Q: What does ωB97X-D3(BJ) give for gaseous TeH(NHtBu) (name: (tert-butylamido)hydridotellurium)?
A: The ZPE correction is 3.971 eV.

Task: estimate the ωB97X-D3(BJ) result for gaseous Ti(CF3)4⁻ (doublet, anion of: tetrakis(trifluoromethyl)titanium).
Answer: ZPE correction 1.372 eV

Task: estimate the ωB97X-D3(BJ) result for gaseous MnCp(CO)2(NCMe)⁺ (doublet, cation of: (acetonitrile)dicarbonyl(cyclopentadienyl)manganese).
Answer: ZPE correction 4.108 eV

Q: What does ωB97X-D3(BJ) give for gaseous IrCp(CO)(NCMe)⁻ (doublet, anion of: (acetonitrile)(carbonyl)(cyclopentadienyl)iridium)?
A: The ZPE correction is 3.766 eV.

Q: What does ωB97X-D3(BJ) give for gaseous LaH(OiPr)2 (name: hydridodiisopropoxolanthanum)?
A: The ZPE correction is 5.442 eV.

Q: What does ωB97X-D3(BJ) give for gaseous TiH(vinyl)3⁻ (doublet, rearranged, anion of: hydridotrivinyltitanium)?
A: The ZPE correction is 3.432 eV.

Q: What does ωB97X-D3(BJ) give for gaseous Mn(OH)(Me-amd)⁺ (quintet, cation of: (N,N'-dimethylacetamidinato)(hydroxo)manganese)?
A: The ZPE correction is 3.943 eV.

Q: What does ωB97X-D3(BJ) give for gaseous As(NHMe)3 (name: tris(methylamino)arsine)?
A: The ZPE correction is 4.483 eV.